Simulation summary

rev-vdW-DF2//r2SCAN+rVV10 predicts that the reaction O-H* + Co(iPr-amd)2 → O-Co(iPr-amd)* + HiPr-amd (Co(iPr-amd)2 = bis(N,N'-diisopropylacetamidinato)cobalt) on methylated amorphous SiO2 (a model of SiOCH), with 2.8 Si-CH3 and 1.4 OH per nm² (1.45 nm² cell) (remark: not checked against measurements; one patch of a glass that a learned potential made; the slab may have a lower form) has a ΔE, separated reactants → adsorbed products of -1.43 eV, a reaction energy including product desorption, relative to the separated reactants of -0.45 eV and an energy cost of desorbing the volatile by-product of 0.97 eV.